First-principles data

BaMo2O5(SeO3)2 (Cmc21) was studied in DFT (r2SCAN), where its elastic constant (C11) equals 146 GPa, its elastic constant (C12) equals 49.2 GPa, its elastic constant (C13) equals 49.5 GPa, its elastic constant (C22) equals 64.9 GPa, its elastic constant (C23) equals 29.0 GPa and its elastic constant (C33) equals 68.7 GPa. Within r2SCAN+rVV10, platinum disulfide (#61) is found to have an elastic constant (C44) of 0.2 GPa, an elastic constant (C55) of 2.6 GPa and an elastic constant (C66) of 81.3 GPa. Nb4Ni4Si7 (I4/mmm) was studied in DFT (r2SCAN), where its elastic constant (C11) equals 389 GPa, its elastic constant (C12) equals 134 GPa, its elastic constant (C13) equals 121 GPa, its elastic constant (C33) equals 369 GPa, its elastic constant (C44) equals 105 GPa and its elastic constant (C66) equals 133 GPa. Within DFT (r2SCAN), SrAg2V4O12 (P4/nbm) is found to have an elastic constant (C11) of 92.7 GPa, an elastic constant (C12) of 47.3 GPa, an elastic constant (C13) of 45.9 GPa, an elastic constant (C33) of 75.7 GPa, an elastic constant (C44) of 24.0 GPa and an elastic constant (C66) of 23.0 GPa. SnVS3 (#62) was studied in r2SCAN+rVV10, where its elastic constant (C44) equals 17.7 GPa, its elastic constant (C55) equals 16.5 GPa and its elastic constant (C66) equals 39.0 GPa. MgZn12 (#139) was studied in DFT (r2SCAN), where its elastic constant (C11) equals 126 GPa, its elastic constant (C12) equals 68.9 GPa, its elastic constant (C13) equals 68.4 GPa, its elastic constant (C33) equals 99.1 GPa, its elastic constant (C44) equals 24.7 GPa and its elastic constant (C66) equals 24.5 GPa. Within DFT (r2SCAN), Y6GeC2Se3 (#12) is found to have an elastic constant (C44) of 81.4 GPa, an elastic constant (C55) of 62.4 GPa, an elastic constant (C66) of 53.1 GPa, an elastic constant (C15) of 10.0 GPa, an elastic constant (C25) of -3.3 GPa and an elastic constant (C35) of -3.1 GPa. Within r2SCAN+rVV10, Mg2Ga2Te5 (#164) is found to have an elastic constant (C11) of 72.5 GPa, an elastic constant (C12) of 28.5 GPa, an elastic constant (C13) of 13.2 GPa, an elastic constant (C33) of 48.2 GPa, an elastic constant (C44) of 13.4 GPa and an elastic constant (C14) of 1.3 GPa. MnCu4Zn3 (R-3m) was studied in DFT (r2SCAN), where its elastic constant (C11) equals 226 GPa, its elastic constant (C12) equals 90.3 GPa, its elastic constant (C13) equals 69.7 GPa, its elastic constant (C33) equals 243 GPa, its elastic constant (C44) equals 35.0 GPa and its elastic constant (C14) equals -40.3 GPa. SrIn5 (#65) was studied in DFT (r2SCAN), where its elastic constant (C44) equals 14.5 GPa, its elastic constant (C55) equals 15.8 GPa and its elastic constant (C66) equals 24.5 GPa. Within r2SCAN+rVV10, C10H12F2O2S (P21) is found to have an elastic constant (C11) of 16.2 GPa, an elastic constant (C12) of 12.0 GPa, an elastic constant (C13) of 11.2 GPa, an elastic constant (C22) of 14.6 GPa, an elastic constant (C23) of 10.4 GPa and an elastic constant (C33) of 23.9 GPa. Y2Hf2O5S2 (I4/mmm) was studied in DFT (r2SCAN), where its elastic constant (C11) equals 251 GPa, its elastic constant (C12) equals 66.2 GPa, its elastic constant (C13) equals 106 GPa, its elastic constant (C33) equals 219 GPa, its elastic constant (C44) equals 39.0 GPa and its elastic constant (C66) equals 86.5 GPa. Within r2SCAN+rVV10, C8H9NS (P21/c) is found to have an elastic constant (C46) of -2.5 GPa. Within DFT (r2SCAN), CuGaMo2O8 (#15) is found to have an elastic constant (C46) of -3.4 GPa. Within DFT (r2SCAN), Sc6SiTe5 (#12) is found to have an elastic constant (C44) of 45.5 GPa, an elastic constant (C55) of 45.5 GPa, an elastic constant (C66) of 36.1 GPa, an elastic constant (C15) of -11.6 GPa, an elastic constant (C25) of 9.8 GPa and an elastic constant (C35) of -0.2 GPa. Within DFT (r2SCAN), SmPtAs (#194) is found to have an elastic constant (C11) of 228 GPa, an elastic constant (C12) of 131 GPa, an elastic constant (C13) of 67.2 GPa, an elastic constant (C33) of 146 GPa and an elastic constant (C44) of 49.2 GPa. Ca2Pd3AuAs4 (P-4m2) was studied in DFT (r2SCAN), where its elastic constant (C11) equals 121 GPa, its elastic constant (C12) equals 74.6 GPa, its elastic constant (C13) equals 89.3 GPa, its elastic constant (C33) equals 141 GPa, its elastic constant (C44) equals 24.3 GPa and its elastic constant (C66) equals 15.7 GPa. Within DFT (r2SCAN), copper germanate (#148) is found to have an elastic constant (C11) of 112 GPa, an elastic constant (C12) of 64.3 GPa, an elastic constant (C13) of 48.4 GPa, an elastic constant (C33) of 121 GPa, an elastic constant (C44) of 28.4 GPa and an elastic constant (C14) of 12.3 GPa. La6CoRu2Au (R3) was studied in DFT (r2SCAN), where its elastic constant (C11) equals 57.7 GPa, its elastic constant (C12) equals 35.1 GPa, its elastic constant (C13) equals 34.4 GPa, its elastic constant (C33) equals 69.6 GPa, its elastic constant (C44) equals 16.4 GPa and its elastic constant (C14) equals -0.5 GPa. Pt3Zn7 (#12) was studied in DFT (r2SCAN), where its elastic constant (C46) equals 3.2 GPa. Cr8Mn (I4/mmm) was studied in DFT (r2SCAN), where its elastic constant (C11) equals 214 GPa, its elastic constant (C12) equals 10.3 GPa, its elastic constant (C13) equals 3.1 GPa, its elastic constant (C33) equals 265 GPa, its elastic constant (C44) equals 105 GPa and its elastic constant (C66) equals 104 GPa. La7Pt5In6Ge3 (#174) was studied in DFT (r2SCAN), where its elastic constant (C11) equals 124 GPa, its elastic constant (C12) equals 51.1 GPa, its elastic constant (C13) equals 70.0 GPa, its elastic constant (C33) equals 112 GPa and its elastic constant (C44) equals 41.0 GPa. Co2FeF8 (#42) was studied in r2SCAN+U, where its elastic constant (C11) equals 237 GPa, its elastic constant (C12) equals 69.3 GPa, its elastic constant (C13) equals 105 GPa, its elastic constant (C22) equals 243 GPa, its elastic constant (C23) equals 73.5 GPa and its elastic constant (C33) equals 132 GPa. Within DFT (r2SCAN), CaRu2Zn2B (#123) is found to have an elastic constant (C11) of 291 GPa, an elastic constant (C12) of 46.9 GPa, an elastic constant (C13) of 65.9 GPa, an elastic constant (C33) of 170 GPa, an elastic constant (C44) of 33.7 GPa and an elastic constant (C66) of 39.6 GPa. Within DFT (r2SCAN), Ni4Cu2Zn (#12) is found to have an elastic constant (C46) of 0.8 GPa. Dy2Te5O13 (P-1) was studied in r2SCAN+rVV10, where its elastic constant (C44) equals 24.1 GPa, its elastic constant (C55) equals 36.9 GPa, its elastic constant (C66) equals 27.8 GPa, its elastic constant (C14) equals 7.0 GPa, its elastic constant (C15) equals -0.7 GPa and its elastic constant (C16) equals 2.2 GPa. Within DFT (r2SCAN), Mg8Rh2Au (C2/m) is found to have an elastic constant (C11) of 103 GPa, an elastic constant (C12) of 39.7 GPa, an elastic constant (C13) of 41.6 GPa, an elastic constant (C22) of 108 GPa, an elastic constant (C23) of 54.8 GPa and an elastic constant (C33) of 127 GPa. BaSrAs2 (P-62m) was studied in r2SCAN+rVV10, where its elastic constant (C11) equals 68.8 GPa, its elastic constant (C12) equals 33.0 GPa, its elastic constant (C13) equals 24.9 GPa, its elastic constant (C33) equals 63.0 GPa and its elastic constant (C44) equals 22.0 GPa. Within DFT (r2SCAN), MnCoIrSn (#216) is found to have an elastic constant (C11) of 236 GPa, an elastic constant (C12) of 159 GPa and an elastic constant (C44) of 111 GPa. NbMo3B4 (#38) was studied in DFT (r2SCAN), where its elastic constant (C44) equals 221 GPa, its elastic constant (C55) equals 208 GPa and its elastic constant (C66) equals 254 GPa. HfTi4Se10 (#164) was studied in r2SCAN+rVV10, where its elastic constant (C11) equals 120 GPa, its elastic constant (C12) equals 26.7 GPa, its elastic constant (C13) equals 11.6 GPa, its elastic constant (C33) equals 38.7 GPa, its elastic constant (C44) equals 13.1 GPa and its elastic constant (C14) equals -3.8 GPa. Within DFT (r2SCAN), SrIr2Sn2 (#129) is found to have an elastic constant (C11) of 154 GPa, an elastic constant (C12) of 88.8 GPa, an elastic constant (C13) of 98.5 GPa, an elastic constant (C33) of 165 GPa, an elastic constant (C44) of 36.2 GPa and an elastic constant (C66) of 42.6 GPa.